* gas-phase DEA reaction SiHFClI + e⁻ → SiFClI⁻ + H: r2SCAN-D4//ωB97X-D3(BJ) (remark: not checked against measurements) 0 K thermochemical limit for the reaction 0.87 eV